monoclinic HfO2(010) between TiN(001) electrodes with 3.7 more O per nm², O atom (bonded to 2 Hf at 1.97 to 2.12 Å and 1 La at 2.25 Å; bonded to the added La; 4.4 Å into the monoclinic HfO2(010) from the electrode's outer plane) at La on Hf's site (2.8 Å into the monoclinic HfO2(010) from the electrode's outer plane) in a stack by r²SCAN ΔSCF (remark: atoms' shifts narrowly missed their lab check; one small model of the interface) => change in the same atom's O 1s binding energy on introducing the defect -0.50 eV
non-crystalline Ga-Zn oxide of metal composition Ga:Zn = 5:1, O atom (of a hydroxyl; neighbours Ga at 1.84 Å (which has 4 O), Zn at 2.08 Å (4 O); H at 0.981 Å; 0.98 Å from the defect) at interstitial H (charge +1; as a hydroxyl; nearest metals Ga at 2.4 Å, Zn at 2.5 Å, Ga at 3.0 Å, Ga at 3.1 Å and Ga at 3.2 Å) by LAK ΔSCF on r²SCAN geometries (remark: a learned potential made the glass; without the cell's charged background, about 0.2 eV higher per unit of positive charge) => O 1s chemical shift in binding energy, referenced to the average of all O sites in the defect-free film 1.75 eV
InGaZnO4 in a low-density amorphous state at 5.24 g/cm³, O atom (of those within 4 Å) whose 1s level changes most at an O vacancy (charge 0) by HSE06 ΔSCF on r²SCAN geometries (remark: not checked against measurements; a learned potential made the glass; some sites aren't minima in HSE06; some sites include a lasting rearrangement of the glass) => avg. ΔBE(O 1s) (33 sites, vs. mean O BE of the defect-free film) 0.05 eV, lowest O 1s core-level shift among 33 sites, relative to the mean O 1s binding energy of the defect-free film -0.81 eV, maximum ΔEB(O 1s) over 33 sites, referenced to the mean for O in the defect-free film 0.95 eV, 1σ scatter in ΔEB(O 1s) over 33 sites 0.46 eV
amorphous InGaZnO_x (In/Ga/Zn molar ratio 2/3/1), O atom (neighbours Ga at 1.86 Å (which has 4 O), Ga at 1.95 Å (5 O), In at 2.16 Å (4 O); 3.64 Å from the defect) at interstitial H (charge -1; as H on metal; nearest metals In at 1.7 Å, Zn at 2.7 Å, Zn at 2.9 Å, Ga at 3.3 Å and Ga at 3.8 Å) by HSE06 ΔSCF on r²SCAN geometries (remark: not checked against measurements; a learned potential made the glass; usually not the lowest form at this charge; includes a lasting rearrangement of the glass; without the cell's charged background, about 0.2 eV higher per unit of positive charge) => O 1s chemical shift in binding energy, referenced to the average of all O sites in the defect-free film 0.34 eV
amorphous Ga-Zn oxide (Ga:Zn = 1:1), O atom (of a hydroxyl; neighbours Zn at 1.94 Å (which has 4 O), Zn at 2.08 Å (4 O), Zn at 2.20 Å (4 O); H at 0.968 Å; 0.97 Å from the defect) at interstitial H (charge +1; as a hydroxyl; nearest metals Zn at 2.3 Å, Zn at 2.4 Å, Zn at 2.4 Å, Zn at 2.6 Å and Ga at 3.6 Å) by HSE06 ΔSCF on r²SCAN geometries (remark: a learned potential made the glass; without the cell's charged background, about 0.2 eV higher per unit of positive charge) => O 1s chemical shift in binding energy, referenced to the average of all O sites in the defect-free film 1.74 eV
amorphous InGaZnO_x (In/Ga/Zn molar ratio 3/2/1), O atom (neighbours In at 2.08 Å (which has 5 O), In at 2.16 Å (5 O), In at 2.34 Å (6 O); 2.19 Å from the defect) at an O vacancy holding two H (charge 0; as two H on metals; the missing O was bonded to 2 In, 1 Ga and 1 Zn; nearest metals Zn at 1.7 Å, Ga at 2.0 Å, In at 2.8 Å, In at 2.8 Å and In at 3.2 Å) by r²SCAN ΔSCF (remark: not checked against measurements; a learned potential made the glass; includes a lasting rearrangement of the glass) => O 1s chemical shift in binding energy, referenced to the average of all O sites in the defect-free film 0.09 eV
cubic Y2O3, complex of a vacant O site and Al substituting for Y, charge 0, on the Y site with 6 O at 2.25 to 2.33 Å, atom: O with 1 Al at 1.84 Å and 3 Y at 2.31 to 2.42 Å, 1.8 Å from the defect by PBEsol ΔSCF on r²SCAN geometries (remark: such values missed their lab check) => O 1s binding energy shift with respect to the pristine bulk 0.15 eV
amorphous In-Ga-Zn oxide (In:Ga:Zn = 1:1:2), O atom (neighbours Ga at 1.85 Å (which has 4 O), Zn at 1.90 Å (4 O), Ga at 1.94 Å (3 O); 3.09 Å from the defect) at an O vacancy holding one H (charge -1; as H on metal; the missing O was bonded to 1 Ga and 2 Zn; nearest metals Zn at 1.6 Å, Ga at 1.7 Å, Zn at 2.1 Å, Zn at 3.2 Å and Ga at 3.3 Å) by r²SCAN ΔSCF (remark: not checked against measurements; a learned potential made the glass; it may ionize in a larger cell; metals trap two of the electrons, and in HSE06 such forms are almost never as stable as charge +1; without the cell's charged background, about 0.2 eV higher per unit of positive charge) => O 1s chemical shift in binding energy, referenced to the average of all O sites in the defect-free film -0.21 eV